First-principles data

We ran r2SCAN on GaIn₂Sr₅ (Pbam, orthorhombic) and found that its mean Bader basin volume (Sr) is 24.8 Å³, its mean Bader basin volume (In) is 58.6 Å³ and its mean Bader basin volume (Ga) is 52.5 Å³.

We ran r2SCAN+rVV10 on MnGaSn2S5 (Cmc21) and found that its magnetic moment is 0.00 μB/atom.

When GaIrMn₂ (P4/mmm, tetragonal) is calculated with r2SCAN, the permittivity at 633 nm (ε1) is 1.3 and the permittivity at 633 nm (ε2) is 20.

We ran r2SCAN+rVV10 on C₅H₄Br₁₃Cu₅N (P1̄, triclinic) and found that its field gradient Vzz (N) is 1.80 ×10²¹ V/m², its field gradient's asymmetry (N) is 0.36, its quadrupole coupling size (N) is 0.888 MHz and its highest NQR line (N) is 0.745 MHz.